Calculated properties

formula  symmetry  case  theory  remark  result
hexagonal tantalum nitride  P-62m, #189  interstitial Ag (Ag_i) diffusion  HSE06 on r2SCAN geometries  not checked against measurements; a hybrid on so coarse a k-mesh is unreliable in a metal  in-plane migration barrier, (001) plane 3.27 eV
alpha-quartz germanium dioxide  P3121, #152  Si–Y defect pair (Si_Ge–Y_Ge), charge 0, spin 1/2, about C1 symmetry, nucleus: Ge with 4 O at 1.73 to 1.74 Å, 4.42 Å from the atom with the most spin  DD-PBE0 on HSE06 geometries  a lower, rearranged state exists  CQ(⁷³Ge) 8.31 MHz; net unpaired spin inside the atomic Voronoi polyhedron 0.000 electrons
glassy Ga2O3  -  O atom (bonded to 2 Ga at 1.76 to 1.78 Å), sample 5, generated by quenching, no defect introduced  DFT (r2SCAN)  such values missed their lab check; a learned potential made the glass  C_Q (e²qQ/h) of ¹⁷O -6.25 MHz; asymmetry parameter of the nuclear quadrupole interaction 0.32
a-InGaO (In:Ga = 1:2)  -  O atom (bonded to 3 Ga; 2.91 Å from the defect) at an O vacancy (charge 0; the missing O was bonded to 3 Ga; nearest metals Ga at 1.6 Å, Ga at 1.7 Å, Ga at 2.3 Å, Ga at 2.9 Å and Ga at 3.1 Å)  HSE06 on r2SCAN geometries  such values missed their lab check; a learned potential made the glass  C_Q (e²qQ/h) of ¹⁷O 6.04 MHz
Si(100)-(2×1) with the dangling bond of every dimer atom saturated by one F  -  O atom (bonded to 2 Si of the surface; one of 2 alike) of reacted RuO4 (split into O2Ru (on Si) and 2 × O (on Si)), adsorbed at a surface density of 0.85 × 10¹⁴ per cm²  HSE06 ΔSCF on r2SCAN+rVV10 geometries  not checked against measurements; other products may be lower  O 1s core-electron binding energy shift (ΔCEBE) relative to O bound to Ru in an isolated RuO4 molecule -1.58 eV
tetragonal rutile tin dioxide  -  vanadium substitutional on Sn, μ_tot(q = +2) = 1 μB, μ_tot(q = +1) = 0 μB  HISS  such values missed their lab check  emission FWHM at 0 K for electron capture in charge state +2 0.51 eV
bare Mo(110)  -  O atom (bonded to H and C, and to Mo of the surface) of intact adsorbed 2,2,6,6-tetramethyl-3,5-heptanedione (enol), coverage 0.65 per nm²  r2SCAN ΔSCF on r2SCAN+rVV10 geometries  its lab check passed, but had no case like this  binding energy of the O 1s photoemission line (zero at the Fermi level, calibrated using one measured line) 533.59 eV
reaction Ir(MeCp)(cod)* → Ir(cyclo[CCH2CH2CHCHCH2CH2CH])(MeCp)* + H* on Ir(111) precovered with 5.0 O per nm²  -  1.61 nm² cell, cod: 1,5-cyclooctadiene  harmonic transition-state theory on rev-vdW-DF2  this method missed its lab check on clean surfaces' barriers; an adsorbate's ring lies on the surface, and has nearly left its metal  lg(k_rev/s⁻¹) at 300 °C, site-normalised, unit coverages -7.2